{"formula": "molybdenum diboride", "sg": "No. 194", "xc": "PET-OMat-S (machine-learned potential)", "remark": "without LO-TO splitting", "maximum zone-center phonon frequency (no LO-TO splitting) [cm⁻¹]": 900}
{"formula": "rubidium hexafluorotantalate", "sg": "No. 225", "case": "+2% [111] uniaxial strain", "xc": "DFT-r2SCAN", "theoretical smallest direct gap [eV]": 7.279}
{"formula": "Cd3Be3S5Te", "sg": "P3m1", "xc": "WC", "theoretical bandgap [eV]": 0.0}
{"formula": "Mo₂RhNi", "sg": "No. 47", "xc": "PBEsol+DMFT", "maximum long-time d-shell magnetic moment in the paramagnetic phase [μ_B]": 0.129, "largest instantaneous d-shell magnetic moment [μ_B]": 1.766, "quasiparticle mass enhancement": 1.266}